Calculated properties

When ScPd6Ga (#65) is calculated with r2SCAN meta-GGA, the real part of the dielectric function at 633 nm is 1.0 and the imaginary part of the dielectric constant at a wavelength of 633 nm is 26.
We ran r2SCAN+rVV10 shifted to the HSE06 gap on WMoTe2Se2 (#156) and found that its ordinary refractive index at 589 nm is 4.93 and its RI at 589 nm (along c) is 3.79.
When BaCaPb (#62) is calculated with r2SCAN meta-GGA, the Ca NQCC (absolute value) is 0.393 MHz, the highest Ca NQR frequency is 0.082 MHz, the main component V_zz of the EFG tensor at Pb is 6.88 ×10²¹ V/m² and the asymmetry parameter of the electric field gradient at Pb is 0.33.
We ran r2SCAN+rVV10 on C22H14Br2F4N6O2Zn (#5) and found that its avg. Bader vol. (F) is 15.6 Å³.
When CrMnIr2 (P4/mmm) is calculated with r2SCAN meta-GGA, the shear modulus G is 147 GPa, the E is 363 GPa, the Poisson's ratio is 0.23, the ρ is 15 g cm⁻³, the bulk modulus −V(∂P/∂V) is 227 GPa and the A_U is 0.82.
We ran r2SCAN meta-GGA on Hf3Ni2Pt2As4 (#6) and found that its elastic tensor component C44 is 66.1 GPa, its elastic tensor component C55 is 40.6 GPa, its elastic tensor component C66 is 61.2 GPa, its elastic tensor component C15 is -15.7 GPa, its elastic tensor component C25 is -22.6 GPa and its elastic tensor component C35 is -24.0 GPa.
We ran r2SCAN meta-GGA on Ca2InRhO6 (#14) and found that its elastic tensor component C46 is 3.0 GPa.
We ran r2SCAN+rVV10 on Cu3Te4 (#12) and found that its volume is 23.7 Å^3/atom.